DFT results

Calculations on gaseous Hf(allyl)(NMe2)3⁺ (doublet, cation of: (allyl)tris(dimethylamido)hafnium) with ωB97X-D3(BJ) yield a smallest N-Hf-allyl angle of 107 degrees and a largest N-Hf-allyl angle of 114 degrees.